With harmonic transition-state theory on r2SCAN+rVV10//rev-vdW-DF2, we obtain for the surface reaction between RuCl4* and Si(CH3)3* giving RuCl3* and SiCl(CH3)3* on ruthenium (0001) (remark: the same calculation in rev-vdW-DF2 missed its lab check on barriers; close to its periodic image, so may depend on the cell's size; the barrier may be too low, as DFT didn't follow the whole path; only an estimate, as no saddle converged) a log₁₀(k1/s⁻¹), forward step, per site with θ = 1 for each adsorbed reactant, T = 200 °C of -14.5, a log₁₀(k1/s⁻¹), forward step, per site with θ = 1 for each adsorbed reactant, T = 300 °C of -9.2, a log₁₀(k1/s⁻¹), forward step, per site with θ = 1 for each adsorbed reactant, T = 400 °C of -5.4 and a log10 kb (s⁻¹ per site, unit coverages) at 300 °C of 1.7.

With binary-encounter-Bethe (BEB) theory on Hartree-Fock orbitals with an ωB97M-V threshold, we obtain for gaseous Si(O)H (name: hydridooxosilicon) (remark: not checked against measurements) an electron collisional ionisation rate coefficient in a Maxwellian plasma with kT_e = 2 eV of 1.2e-16 m³/s, an electron collisional ionisation rate coefficient in a Maxwellian plasma with kT_e = 3 eV of 9.7e-16 m³/s, an electron collisional ionisation rate coefficient in a Maxwellian plasma with kT_e = 5 eV of 6.5e-15 m³/s and an electron collisional ionisation rate coefficient in a Maxwellian plasma with kT_e = 10 eV of 3.4e-14 m³/s.

Calculations on Si-doped 180° (100) domain wall (Si on the Zr site) in the polar orthorhombic Pca2_1 phase of ZrO2 (with the tetragonal pattern reversed and the polar layers in register, charge 0, defect at (0, 0, 0) of the non-polar parent's cell, one defect per 51 Å² of wall) with PBEsol on r2SCAN+rVV10 geometries (remark: not checked against measurements; the defect partly reverses its neighbours; the two domains differ here, though by symmetry they shouldn't) yield an abs(ΔE) between the two domains of 0.026 eV.

Calculations on one CH4 molecule in borophosphosilicate glass with three B and two P to 14 Si (modelled as Si28B6P4O75) (at one cell's bottleneck, in a ring of 4 Si, 1 B, 2 P and 7 O atoms, centred 1.94 Å from the nearest atom of the undisturbed glass, closest contact H to O 2.14 Å) with r2SCAN+rVV10 (remark: not checked against measurements; the glass is a bond-switching model) yield an activation energy for permeation, from the gas phase to the top of the easiest path through the glass of 2.03 eV, a diffusion barrier (highest point on the lowest-barrier path through the glass, relative to the lowest-energy site) of 2.32 eV and a zero-point energy correction to the permeation barrier of 0.18 eV.

With r2SCAN + T-matrix and Boltzmann transport, we obtain for interstitial Al in diamond-cubic Ge in Fd-3m (charge +1, no free-carrier scattering, 1e20 defects/cm³) (remark: this method missed its lab check on dopants that give free carriers) a reduction in lattice thermal conductivity at 300 K of 34 % and an increase in thermal resistivity at 300 K of 8.4 m K/kW.

With transition-state theory on rev-vdW-DF2//r2SCAN+rVV10, we obtain for the reaction Ru(C6H6)(chd) → Ru(C6H6)* + chd (Ru(C6H6)(chd) = (benzene)(1,3-cyclohexadiene)ruthenium) on AlN(0001) with three NH2 and one NH3 per four surface Al atoms (1.00 nm² supercell, gas pressure 10 Pa) (remark: this method missed its lab check on sticking probabilities; a lower path may exist; a spin crossing wasn't calculated; the path was followed in a higher electronic state; the polar slab has an unscreened field) a log10 of net reaction events per site per second at 150 °C, disregarding competing reactions of -26.7, a log10 of net reaction events per site per second at 250 °C, disregarding competing reactions of -21.4, a log10 of net reaction events per site per second at 350 °C, disregarding competing reactions of -17.7 and a log10 of net reaction events per site per second at 450 °C, disregarding competing reactions of -15.1.

Calculations on an O atom (bonded to 1 In, 1 Ga and 1 Zn at 1.80 to 2.10 Å) in amorphous In-Ga-Zn oxide (In:Ga:Zn = 2:3:1) (defect-free, quenched sample 1) with r²SCAN (remark: such values missed their lab check; a learned potential made the glass) yield an oxygen-17 quadrupolar coupling C_Q of 5.14 MHz and an asymmetry parameter of the nuclear quadrupole interaction of 0.68.

With PBEsol, we obtain for NiAs-type RhBi (r2SCAN-relaxed structure) (remark: the lattice has imaginary phonons at 295 K in one or more functionals) a resistivity–mean free path product for transport along a, constant-λ approximation of 8.41 ×10⁻¹⁶ Ω m², a ρλ along the c axis at constant λ of 11.1 ×10⁻¹⁶ Ω m² and a resistivity-mean free path product ρλ in the constant-λ approximation (from the orientationally averaged conductivity) of 9.14 ×10⁻¹⁶ Ω m².

Calculations on Ru(acac)2 adsorbed on Al-terminated RuAl(100) (acac: acetylacetonate) with rev-vdW-DF2 yield a smallest bond length between Ru of the adsorbate and Al of the surface of 2.38 Å, a smallest bond length between O of the adsorbate and Al of the surface of 1.79 Å, a longest intra-adsorbate Ru-C bond length of 2.27 Å, a max. C-C bond length (adsorbate) of 1.51 Å and a longest intra-adsorbate C-O bond length of 1.36 Å.

Calculations on H_{P} in zinc-blende indium phosphide in F-43m (q = +2, H relaxed off-site, no electron–phonon scattering, defect density 1e20 cm⁻³) with HSE06 (partly with r2SCAN force constants) + T-matrix and Boltzmann transport (remark: the same calculation in r2SCAN missed its lab check on dopants that give free carriers; the defect's scattering is probably a little low) yield an average phonon-defect scattering rate at 0.5 THz of 0.29 ns⁻¹, an average phonon-defect scattering rate at 1 THz of 9.4 ns⁻¹, an average phonon-defect scattering rate at 1.5 THz of 89 ns⁻¹, an average phonon-defect scattering rate at 2 THz of 76 ns⁻¹ and an average phonon-defect scattering rate at 3 THz of 77 ns⁻¹.

Calculations on the gas-phase dissociative electron attachment e⁻ + As(NMe2)3 → As(NMe2)2⁻ + NMe2 with PBE0-D3(BJ)//ωB97X-D3(BJ) (remark: not checked against measurements) yield a 0 K thermochemical limit for the reaction of 1.53 eV.

Calculations on the AlH + I⁺ + 2e⁻ channel in the electron ionization of gas-phase AlHI with CCSD(T)//ωB97X-D3(BJ) (remark: not checked against measurements) yield a 0 K thermochemical limit for the reaction of 12.37 eV.

With r2SCAN-D4/SMD//B3LYP-D4, we obtain for the aqueous cleavage of the Si-Si bond of Si(SiH3)(OH)2-SiH3 (a cluster model of silicon) by water (helped by H3PO4) (3 further explicit waters, etchant at 1 mol/L, direct path with no adduct) (remark: this method missed its lab check) an overall free-energy barrier ΔG‡ (25 °C, largest climb from the reactants or any earlier minimum) of 87.4 kJ mol⁻¹ and a log10 of the reaction rate per bond in 1/s from the Eyring equation at 25 °C with 1 M etchant of -2.5.

Calculations on a C atom (in C6H15HfO3; bonded to 3 H and C; one of 4 alike) of the adsorbed product of the step O-Hf(OiPr)3* + H2O → O-Hf(OH)(OiPr)2* + iPrOH (earlier: Hf(OiPr)4 monomer binds at O-H and loses OiPr as iPrOH) on OH-terminated α-cristobalite SiO2(101) bearing 4.9 single Si–OH groups per square nanometer (adsorbed at a surface density of 0.61 × 10¹⁴ per cm²) with PBEsol ΔSCF on r2SCAN+rVV10 geometries (remark: not checked against measurements; the product may have lower forms) yield a core-level C 1s binding-energy shift (relative to C bonded to 3 H and C in gaseous Hf(OiPr)4) of -0.17 eV.

With r2SCAN-D4//ωB97X-D3(BJ), we obtain for gaseous AlMe2(O2CH) (name: (formato)dimethylaluminium) (remark: not checked against measurements; the ion is at best metastable) an electron affinity (adiabatic) of -0.03 eV and a vertical detachment energy of the anion of 1.35 eV.

With HSE06, we obtain for Zn_{i} in B-niobium(V) oxide in C2/c (remark: a lower state may be missing; this method missed its lab check on levels) a ZPL for capture of a valence-band hole (initial charge state +1) of 3.81 eV, a relaxation energy for hole capture in charge state +1 of 0.74 eV, an average vibrational quantum for hole capture by a center of charge +1 of 89 meV, a Huang–Rhys factor S (lower bound, hole capture, q = +1) of 8.3, a classical barrier for nonradiative hole capture in charge state +1 of 3.21 eV and a PL peak position for radiative hole capture by the +1 charge state of 3.08 eV.

Calculations on the gas-phase dissociative ionization e⁻ + RhMe → Rh⁺ + CH3 + 2 e⁻ with PBE0-D3(BJ)//ωB97X-D3(BJ) (remark: not checked against measurements; a ground state's spin is unsure; an atom's spin-orbit lowering may be too small) yield a 0 K thermochemical limit for the reaction of 9.86 eV.

Calculations on Ta_{Hf} in o-hafnia in Pca21 (total spin moment of 1 μB in the -2 charge state and 0 μB in the -3 charge state, with a metastable structure in the -3 charge state) with HSE06 + one-dimensional multiphonon theory (remark: one charge is never the lowest (negative U); such values missed their lab check badly, and real capture can be far faster) yield an electron capture cross section by direct multiphonon emission at 300 K for the defect in charge state -2 of 1.2e-18 cm², an electron capture cross section by direct multiphonon emission at 150 K for the defect in charge state -2 of 6.2e-20 cm², an electron capture cross section by direct multiphonon emission at 450 K for the defect in charge state -2 of 4.9e-18 cm², a direct multiphonon electron capture coefficient at 300 K for the defect in charge state -2 of 9.8e-12 cm³/s and an Ea of the electron capture cross section around 300 K, defect initially in charge state -2 of 0.10 eV.

Calculations on an In atom (bonded to 5 O; 3.23 Å from the defect) at interstitial H (charge +1; as a hydroxyl; nearest metals Ga at 2.3 Å, In at 2.8 Å, In at 2.9 Å, In at 3.2 Å and In at 3.3 Å) in reduced-density amorphous InGaZnO4 (ρ = 5.53 g cm⁻³) with LAK on r2SCAN geometries (remark: such values missed their lab check, which had only other elements; a learned potential made the glass; the sign means little, as η is near 1) yield a ¹¹⁵In nuclear quadrupole coupling constant (C_Q) of 165 MHz.

With transition-state theory on HSE06-D3(BJ)//r2SCAN+rVV10, we obtain for the reaction N-H* + HfCl4 → N-HfCl3* + HCl at a full inhibitor layer of pivalic acid (bound by tBuCOOH + NH2* → C5H9O2* + NH3; 3.4 per nm²) on amorphous Si3N4 with 4.3 NH2 and 4.3 NH per nm² (1.16 nm² cell, gas at 10 Pa) (remark: not checked against measurements; from a constrained structure, not a true saddle; its edge-sharing tetrahedra may be unusually reactive; one patch of a glass that a learned potential made; the final products' energy is unknown; the slab has a lower form; with estimated vibrations) a log10 of net reaction events per site per second at 150 °C, disregarding competing reactions of -38.0, a log10 of net reaction events per site per second at 250 °C, disregarding competing reactions of -31.1 and a log10 of net reaction events per site per second at 350 °C, disregarding competing reactions of -26.3.

With a collision-limit estimate on ωB97M(2)//PBE0-D3(BJ), we obtain for the gas-phase reaction ScCl3(NMe3) → ScCl3 + NMe3 (remark: not checked against measurements) a log10 of an upper bound on the high-pressure rate constant in s⁻¹ at 200 °C of -1.8, a log10 of an upper bound on the high-pressure rate constant in s⁻¹ at 300 °C of 1.7 and a log10 of an upper bound on the high-pressure rate constant in s⁻¹ at 400 °C of 4.2.

With r2SCAN+rVV10 with HSE06 band edges, we obtain for Cl_{Se} in 2H-molybdenum diselenide in P63/mmc (remark: not converged with the cell's size; a charge may not be stable; this method missed its lab check) a (0/-1) defect level above the top of the valence band of 1.34 eV and a (0/-1) defect level below the bottom of the conduction band of 0.05 eV.

With transition-state theory on PBE0-D3(BJ)//ωB97M-V, we obtain for the gas-phase reaction Mo(O)Et4 → Mo(O)HEt3 + C2H4 (remark: not checked against measurements) a base-10 logarithm of the high-pressure limiting rate constant (in s⁻¹) at 200 °C of 1.2, a base-10 logarithm of the high-pressure limiting rate constant (in s⁻¹) at 300 °C of 3.2 and a base-10 logarithm of the high-pressure limiting rate constant (in s⁻¹) at 400 °C of 4.6.

With r²SCAN, we obtain for a Zn atom (bonded to 4 O; 2.43 Å from the defect) at an O vacancy (charge +2; the missing O was bonded to 1 In and 3 Zn; nearest metals Zn at 2.1 Å, In at 2.2 Å, Zn at 2.3 Å, Zn at 2.4 Å and In at 3.4 Å) in In-Zn-O in the amorphous phase (In:Zn at. ratio 1:3) (remark: such values missed their lab check; a learned potential made the glass; includes a lasting rearrangement of the glass) a QCC C_Q for Zn-67 of 32.7 MHz and an asymmetry parameter of the nuclear quadrupole interaction of 0.53.